Crystal & System & Functional & Remark & log₁₀(k/s⁻¹) for the lowest-barrier hop of the excess oxide ion, q = -2, 100 °C & log₁₀(k/s⁻¹) for the lowest-barrier hop of the excess oxide ion, q = -2, 250 °C & log₁₀(k/s⁻¹) for the lowest-barrier hop of the excess oxide ion, q = -2, 400 °C \\
\hline
O interstitial in low-density amorphous InGaZnO$_4$ (4.75 g/cm³) & site-averaged value & HSE06 + transition-state theory with r2SCAN prefactors & a learned potential made the glass; not checked against measurements; a lower hop is often missed & 3.0 & 5.9 & 7.5 \\